DFT results

| Crystal | Symmetry | Theory | Remark | Result |
|---|---|---|---|---|
| PdNi2B | Cmcm | DFT (r2SCAN) | metallic, and in good metals electrons carry most of the heat | Pugh ratio (K/G) 3.67; speed of sound (longitudinal) 5.71 km/s; sound velocity vT (shear mode) 2.55 km/s; Debye-averaged speed of sound 2.88 km/s; Debye temperature θD 395 K; minimum lattice thermal conductivity κ_min 1.3 W/(m K) |
| Ga3PtCa | I4mm | DFT (r2SCAN) | - | ρλ product along the least favorable axis 14.6 ×10⁻¹⁶ Ω m² |